Calculated properties

Calculations on NiSb3O6 in P-3 with r2SCAN+U+rVV10 yield a formation energy per atom of -1.39 eV per atom.
With r²SCAN, we obtain for SrNd2ZnO5 in Pna21 (nonmagnetic calculation) a formation energy per atom of -3.00 eV per atom.
Calculations on MnInO2(BO3) in P3c1 with r2SCAN+U yield a formation energy per atom of -2.15 eV per atom.
With r2SCAN+rVV10, we obtain for iridium diselenide in P21/c (nonmagnetic calculation) a formation energy per atom of -0.35 eV per atom.
With r²SCAN, we obtain for V2ZnSn2 in P3m1 a formation energy per atom of -0.07 eV per atom.
Calculations on LiNi5CoO8 in Immm with r2SCAN+U yield a formation energy per atom of -1.24 eV per atom.
With HSE, we obtain for AuGa3O6 in P2/m a formation energy per atom of -1.44 eV per atom.
Calculations on Ag3Cu4O8 in C2/m with r²SCAN yield a formation energy per atom of -0.45 eV per atom.
Calculations on Ca2Y2O5 in P21/m with r²SCAN yield a formation energy per atom of -3.54 eV per atom.
With r2SCAN+rVV10, we obtain for Ag3ScZrTe5 in C2/m a formation energy per atom of -0.66 eV per atom.
Calculations on SiTeS4 in P1 with r2SCAN+rVV10 yield a formation energy per atom of -0.35 eV per atom.
With r²SCAN, we obtain for CsBaLaIrO6 in F-43m a formation energy per atom of -2.20 eV per atom.